{"compound": "LaNiGe3", "space_group": "Cmmm", "method": "DFT-r2SCAN", "mean Bader basin volume (La) [Å³]": 21.4, "mean Bader basin volume (Ni) [Å³]": 14.4, "mean Bader basin volume (Ge) [Å³]": 20.4}
{"compound": "TiCuGa", "space_group": "Imma", "method": "DFT-r2SCAN", "mean Bader basin volume (Ti) [Å³]": 12.1, "mean Bader basin volume (Cu) [Å³]": 14.6, "mean Bader basin volume (Ga) [Å³]": 16.1}
{"compound": "Mg4Pt5Sn6", "space_group": "R3m", "method": "DFT-r2SCAN", "mean Bader basin volume (Mg) [Å³]": 6.2, "mean Bader basin volume (Pt) [Å³]": 30.5, "mean Bader basin volume (Sn) [Å³]": 23.3}
{"compound": "Bi14O20(SeO4)", "space_group": "P1", "method": "DFT-r2SCAN", "mean Bader basin volume (Bi) [Å³]": 20.5, "mean Bader basin volume (Se) [Å³]": 8.7, "mean Bader basin volume (O) [Å³]": 15.2}
{"compound": "Nb4AlSnC2", "space_group": "P-6m2", "method": "DFT-r2SCAN", "mean Bader basin volume (Nb) [Å³]": 14.3, "mean Bader basin volume (Al) [Å³]": 18.6, "mean Bader basin volume (Sn) [Å³]": 23.2, "mean Bader basin volume (C) [Å³]": 11.3}
{"compound": "Li4InBr5", "space_group": "P3m1", "method": "r2SCAN+rVV10", "mean Bader basin volume (Li) [Å³]": 3.8, "mean Bader basin volume (In) [Å³]": 36.2, "mean Bader basin volume (Br) [Å³]": 44.2}
{"compound": "Hf3PtAl3Si2", "space_group": "P-62m", "method": "DFT-r2SCAN", "mean Bader basin volume (Hf) [Å³]": 14.7, "mean Bader basin volume (Pt) [Å³]": 31.1, "mean Bader basin volume (Al) [Å³]": 7.7, "mean Bader basin volume (Si) [Å³]": 25.7}
{"compound": "Hf3PdZn2", "space_group": "P4mm", "method": "DFT-r2SCAN", "mean Bader basin volume (Hf) [Å³]": 17.0, "mean Bader basin volume (Pd) [Å³]": 20.1, "mean Bader basin volume (Zn) [Å³]": 17.8}
{"compound": "Cs4Cu6S5", "space_group": "P31m", "method": "r2SCAN+rVV10", "mean Bader basin volume (Cs) [Å³]": 40.5, "mean Bader basin volume (Cu) [Å³]": 21.5, "mean Bader basin volume (S) [Å³]": 32.5}
{"compound": "La2ZnRuO6", "space_group": "P21/m", "method": "DFT-r2SCAN", "mean Bader basin volume (La) [Å³]": 17.6, "mean Bader basin volume (Zn) [Å³]": 8.3, "mean Bader basin volume (Ru) [Å³]": 10.8, "mean Bader basin volume (O) [Å³]": 11.9}
{"compound": "Eu2GeSe4", "space_group": "P21/m", "method": "r2SCAN+rVV10", "mean Bader basin volume (Eu) [Å³]": 21.0, "mean Bader basin volume (Ge) [Å³]": 14.7, "mean Bader basin volume (Se) [Å³]": 33.0}
{"compound": "Ba2ThZrS6", "space_group": "P21/c", "method": "r2SCAN+rVV10", "mean Bader basin volume (Ba) [Å³]": 27.2, "mean Bader basin volume (Th) [Å³]": 20.4, "mean Bader basin volume (Zr) [Å³]": 12.4, "mean Bader basin volume (S) [Å³]": 30.9}